DFT results

## Ba2 Ge1 Si1 Sr2 (space group P$\bar{4}$m2, No. 115)
r2SCAN-L results
remark: doubtful: it includes the strain energy of another functional's geometry
BaSrSi–BaSrGe mixing energy (F$\bar{4}$3m endmembers as reference): -0.157 meV/atom